Q: What does PBE+D3(BJ) give for the calcium cadmium zinc sulfide CaCdZn6S8 (space group P-42m, no. 111)?
A: The hole mass (harmonic mean over directions) is 0.535 m_e.

Q: What does rSCAN give for Ge5SnN8 (space group Pm, no. 6) (remark: doubtful)?
A: The hole mass (harmonic mean over directions) is 5.715 m_e.